Computed values

HSE gives cesium silver antimony chloride double perovskite a calculated smallest direct gap of 3.284 eV. PBE0 gives Al4AsP3 [P-4m2, tetragonal] a calculated smallest direct gap of 2.974 eV.